Simulation summary

compound, symmetry, case, functional, remark, result
amorphous Al2O3 with 7.2 OH per nm², -, "Cl atom (bonded to B; accepting an H bond from O; one of 3 alike) of intact adsorbed BCl3, coverage 0.90 per nm²", r2SCAN+rVV10, "one small patch, and a learned potential made the glass; the surface is metastable, as it has a lower form; a bond of the surface opens", bond length Cl-B 1.85 Å; hydrogen-bond length from H to its acceptor (accepted from O) 2.43 Å; height above the adsorbate-free surface's top heavy atom 1.6 Å
tetragonal rutile SnO2, -, "V_Sn–V_O center, most stable configuration of each charge state", DD-r2SCAN, the supercell may bias an open shell's anisotropy; not checked against measurements, "lowest principal value of the elastic dipole (positive if it expands the crystal) (charge -1, Fermi level at the valence band top) -0.3 eV; middle principal value of the elastic dipole (positive if it expands the crystal) (charge -1, Fermi level at the valence band top) 2.1 eV; highest principal value of the elastic dipole (positive if it expands the crystal) (charge -1, Fermi level at the valence band top) 19.8 eV"
cubic CoSi, No. 198, Co_i defect, DFT-PBEsol, -, local magnetic moment of the Co defect atom along the cell's 0.57 μB
bare W(110), -, "inhibitor layer of imidazole (bound by imidazole → C3H3N2* + ½ H2), 1.48 nm² cell, 0.7 molecules per nm²", r2SCAN+rVV10, -, mean length of the C-W bonds to the surface 2.34 Å; mean length of the N-W bonds to the surface 2.35 Å; mean Bader charge of a molecule's largest adsorbed fragment -0.84 e; change in the cell's dipole moment from the uninhibited surface (positive if its positive end points outward) 0.76 e Å